YV4Fe8 (I4/mmm): theory against experiment

Lattice constant a. Calculations give 8.293 Å with PBEsol. Measurements give 8.529 Å (ThMn12 type).

Lattice constant c. Calculations give 4.648 Å with PBEsol. Measurements give 4.796 Å (ThMn12 type).